DFT results

Within optB88-vdW, the (101̄0) surface plane of Hf₂Se (dihafnium selenide) (space group P6₃/mmc) (slab thickness = 11.8 Å) is found to have a density of states within about 0.2 eV of the Fermi energy of 0.748 states/eV per atom.
Within LDA, the neutral S vacancy (next to 2 Mo and 1 V) in Mo₃VS₄Te₄ (space group Imm2) (periodic cell with 24 atoms) is found to have a density of states within about 0.4 eV of the Fermi energy of 0.289 states/eV per atom.
Within r²SCAN, Hf₃TiVN₅ (space group R3m) is found to have a density of states within about 0.4 eV of the Fermi energy of 0.460 states/eV per atom.
A Cd dopant on a Zn site in Sc₄Pd₂NiZn (space group R3̄m) (on 1 of 4 sublattice sites) was studied in HSE06 (remark: doubtful: it includes the strain energy of another functional's geometry), where its ΔE_sub equals 0.3 eV.
Within r2SCAN+D3(BJ), the neutral S vacancy (site 5 of 9) in ordered Hf₀.₈Zr₀.₂S₁.₈Te₀.₂ (space group P3m1) (45-atom simulation cell, with respect to the elemental phases) is found to have a formation energy of 4.6 eV.
Lu₃Te₂SeH₃ (space group R32) was studied in r²SCAN, where its atomic volume equals 18 Å³ per atom.
Within HSE06+D3, ordered In₀.₂₅Ga₀.₇₅Se₀.₈₇₅S₀.₁₂₅ (space group Cm) is found to have a computed band gap E_g of 1.8 eV.
Within PBEsol+SOC, a Ru dopant on a Li site in LiNbO₂ (lithium niobite) (space group P6₃/mmc) (on 1 of 8 sublattice sites) is found to have a computed widest band gap in the vicinity of the Fermi level of 0.305 eV and a computed energy gap between occupied and unoccupied states of 0.000 eV.
Within HSE06, a Ti₄CO₅(100) slab (space group C2/m) (slab thickness = 12.2 Å) is found to have a WF of 3.1 eV.
MgCuAs (space group P63mc) was studied in HSE06, where its computed minimum direct band gap equals 0.354 eV and its harmonic average of the effective mass of holes over crystal directions equals 0.163 mₑ.
In₂MnHf₂S₆ (space group C2/m) was studied in PBEsol, where its highest spin moment of any atom equals 4.023 μ_B.
a CaPtGe(100) slab (space group Imm2) (slab thickness = 6.5 Å) was studied in PBEsol, where its E_surf equals 1.2 J/m².
Within HSE06+D3, a free-standing 2D crystal of PdSnS₄ (space group P2/m) (layer number N = 1) is found to have an average nearest-neighbor distance ⟨d_NN⟩ of 2.411 Å, a thickness between the outermost atoms of 2.799 Å, a cell parameter a of 3.574 Å and a lattice parameter b of 6.145 Å.
Within r²SCAN, a Cs₂AuCuSe₂(010) slab (space group C2/m) (slab thickness = 8.1 Å) is found to have an EA of 2.4 eV.
hexagonal GeSb4Te7 (space group P-3m1) was studied in HSE06, where its computed widest band gap in the vicinity of the Fermi level equals 0.456 eV and its computed energy gap between occupied and unoccupied states equals 0.456 eV. Experimentally, GeSb4Te7 (amorphous) has an optical gap of 0.5 eV (film, optical transmission).
Within r2SCAN+D3(BJ)-ATM, a neutral O interstitial in CuF3 (space group P6322) (24-atom cell, Cu-rich) (remark: doubtful: it includes the strain energy of another functional's geometry) is found to have a formation energy of -0.3 eV.
Within HISS, a neutral Hf interstitial in HfTe2 (space group P63mc) (24-atom cell) is found to have a density of states within about 0.4 eV of the Fermi energy of 0.317 states/eV per atom.
VNbO₄ (space group C2/m) was studied in GAM, where its net spin moment equals 0.3 μB per atom.
Within r²SCAN, Au substituting for Sb in Sb2Se2Te (space group R-3m) (1 in 26) (remark: doubtful: it includes the strain energy of another functional's geometry) is found to have a ΔE_sub of 1.3 eV.
Within HSEsol, a PtSnTe(100) slab (space group Pca2₁) (slab thickness = 13.0 Å) (remark: doubtful: it includes the strain energy of another functional's geometry) is found to have an E_surf of 1.0 J/m².
ScZn₂Ga₂ (space group I4/mmm) was studied in r²SCAN, where its heat of formation equals -0.4 eV per atom.
a Ca₃Ga₄Si₂(001) slab (space group C2/m) (slab thickness = 16.5 Å) was studied in r²SCAN, where its E_surf equals 0.8 J/m².
Mg₂Hg₃Zn₂SbTe₆ (space group P1) (dopants on nearby sites) was studied in r²SCAN (remark: doubtful: the cells may differ in a second way, such as a distortion that only some of them made, so their differences needn't come from the stated change), where its computed widest band gap in the vicinity of the Fermi level equals 0.624 eV.
Within rVV10, a free-standing 2D crystal of La₂PbI₂ (space group R3̄m) (layer number N = 1) is found to have a VBM depth below vacuum of 4.5 eV.